First-principles data

DFT-r2SCAN predicts that Y$_{2}$SO$_{6}$ [I$\bar{4}$2m, No. 121] has a mean electron effective mass of 1.22 m_e. DFT-r2SCAN gives BeCd$_{5}$S$_{3}$Se$_{3}$ [P3m1, No. 156] a mean electron effective mass of 0.15 m_e.